First-principles data

CaTa4O10 in P1 by r2SCAN meta-GGA -> net moment 0.00 μB per atom
BaMgSbF in P4/nmm by r2SCAN meta-GGA -> net moment 0.00 μB per atom
NaHf3N4 in P6_3/mmc by DFT (PBEsol) -> net moment 0.00 μB per atom
chalcopyrite-type LiPN2 by HSE06+D3 -> net moment 0.00 μB per atom
NaCuZrS3 in Cmcm by r2SCAN meta-GGA -> net moment 0.00 μB per atom
Ba2CuIrO6 in I4/m by r2SCAN meta-GGA -> net moment 0.00 μB per atom
Ag2TeI4 in I4/m by r2SCAN+rVV10 -> net moment 0.00 μB per atom
FeCoSi in Pnma by r2SCAN meta-GGA -> net moment 1.14 μB per atom
TiVSnC in P6_3mc by r2SCAN+rVV10 (remark: the magnetic order is undecided) -> net moment 0.00 μB per atom
WOI2Br in P4_2/mnm by HSE06 hybrid DFT -> net moment 0.00 μB per atom
Sn3SiO8 in P3_221 by r2SCAN meta-GGA -> net moment 0.00 μB per atom
Er4HgS2 in Cmcm by r2SCAN meta-GGA (remark: 4f moments left out) -> net moment 0.00 μB per atom
Mn5GeB2 in I4/mcm by r2SCAN meta-GGA -> net moment 1.33 μB per atom
Ba2MnZn2As2O2 in I4/mmm by r2SCAN meta-GGA (remark: the magnetic order is undecided) -> net moment 0.54 μB per atom
Y3As2Te in P-3m1 by r2SCAN meta-GGA -> net moment 0.00 μB per atom
CaTi4Rh5 in P4/mmm by r2SCAN meta-GGA -> net moment 0.00 μB per atom
BiMoAsO6 in C2 by HSE06 hybrid DFT -> net moment 0.00 μB per atom
tetradymite-type Bi2Te2Se in R-3m by r2SCAN+D4 -> net moment 0.00 μB per atom
RbBS2 in R-3c by r2SCAN meta-GGA -> net moment 0.00 μB per atom
Li3CaGa2 in Cmcm by DFT (PBEsol) -> net moment 0.00 μB per atom
ZrVO4 in I41/a by r2SCAN meta-GGA -> net moment 0.17 μB per atom
calcium borophosphate (CaBPO5) in P3_121 by r2SCAN meta-GGA -> net moment 0.00 μB per atom
Cu2ZnIn2S5 in Cm by HSE06 hybrid DFT -> net moment 0.00 μB per atom
Er2NiSn6 in Cmmm by r2SCAN meta-GGA (remark: 4f moments left out) -> net moment 0.00 μB per atom
Mg5Ag2 in Ibam by r2SCAN meta-GGA -> net moment 0.00 μB per atom
Cu6TaNbTe8 in P-4m2 by r2SCAN+rVV10 -> net moment 0.00 μB per atom
Ag4Sn3Se8 in R-3m by r2SCAN+rVV10 -> net moment 0.00 μB per atom
Cu2ZnGeTeSe3 in Cm by r2SCAN meta-GGA -> net moment 0.00 μB per atom
Mn2FeAl3 in P4/mmm by r2SCAN meta-GGA -> net moment 0.50 μB per atom
Ti3SnO8 in P2 by HSE06 hybrid DFT -> net moment 0.00 μB per atom
Tm4BS3 in R-3m by DFT (PBEsol) (remark: 4f moments left out; the magnetic order is undecided) -> net moment 0.05 μB per atom
Ba3ThSe7 in Imm2 by r2SCAN+rVV10 -> net moment 0.00 μB per atom